DFT results

rev-vdW-DF2 run on MgSnF4 (magnesium tin fluoride) in Pmn2_1 (remark: doubtful) finished: mean electron effective mass = 1.84 m_e
GGA-PBEsol run on ZrSnSe4 (zirconium tin selenide) in I-4 finished: mean electron effective mass = 0.67 m_e
GGA-PBE run on HfZrSnGeO8 in Pm finished: mean electron effective mass = 0.39 m_e
GGA-PBE run on GeSb2SeTe3, sheet, uniaxial strain of -0.5% parallel to the shortest primitive vector (remark: doubtful: the gap is so narrow that the bands may be inverted) finished: mean electron effective mass = 0.10 m_e
vdW-DF-cx run on GaSBr, sheet, in-plane ε_xx = ε_yy = +1% (remark: doubtful) finished: mean electron effective mass = 0.66 m_e
PBE+D4 run on ordered GaTe0.25Se0.75 in P3m1, +0.75% strain applied along the [1-100] axis finished: mean electron effective mass = 0.08 m_e
GGA-PBE run on CsNaPb2Br6 (cesium sodium lead bromide) in P4/mmm finished: mean electron effective mass = 0.21 m_e
mBJ run on HfGe2SiO8 in Pmmm finished: mean electron effective mass = 0.43 m_e
rVV10 run on Ge2Y2O5 in P-3m1 finished: mean electron effective mass = 0.41 m_e
GGA-PBEsol run on KAuS (potassium gold sulfide) in Cmcm, -0.8% strain applied along the [001] axis finished: mean electron effective mass = 0.43 m_e
GFN1-xTB (tight binding) run on B2PN, sheet, uniaxial strain of +0.8% parallel to the shortest primitive vector finished: mean electron effective mass = 0.56 m_e
r²SCAN+rVV10 run on ordered Ga0.625Al0.375N in P3m1 finished: mean electron effective mass = 0.23 m_e
LDA run on RbCaBr2I in Pmma, -1.2% strain applied along the [001] axis finished: mean electron effective mass = 0.33 m_e
GGA-PBEsol run on SiO2 in C2/c, -3% uniaxial strain along [010] finished: mean electron effective mass = 0.53 m_e; vs measured: SiO2 (amorphous): electron mass = 0.5 m_e (film, tunnelling effective mass, thermally grown thin oxide, Fowler-Nordheim tunnelling)
GGA-PBE run on Hf3Si3N8 in P-6 finished: mean electron effective mass = 0.53 m_e
SCAN run on In5YN6 (indium yttrium nitride) in P31m finished: mean electron effective mass = 0.11 m_e
PBE+D3 run on ordered GaTe0.75Se0.25 in P3m1, +3% strain applied along the [0001] axis finished: mean electron effective mass = 0.13 m_e
GGA-PBE run on Sn2Ge2SeTe3 in Cm, -1.6% strain applied along the [001] axis finished: mean electron effective mass = 0.28 m_e
GGA-PBE run on HfTi3O8 in Cm, -1.5% biaxial strain in the (100) plane, other dimensions held (remark: doubtful) finished: mean electron effective mass = 2.19 m_e
GFN1-xTB (tight binding) run on AlB5N6 in Amm2 (remark: doubtful: it relaxed to a cell whose proportions differ from the given one's by over 8%) finished: mean electron effective mass = 1.12 m_e
mBJ run on Al2B2N3As in Pmm2, pressure: 8 GPa finished: mean electron effective mass = 0.30 m_e
PBE+U run on BaSrHf2O6 in Imm2 finished: mean electron effective mass = 0.57 m_e
GGA-PBEsol run on ordered CdTe0.5Se0.5 in Cm, +3% strain applied along the [010] axis finished: mean electron effective mass = 0.04 m_e
LDA run on WSTe in Cm (remark: doubtful) finished: mean electron effective mass = 0.55 m_e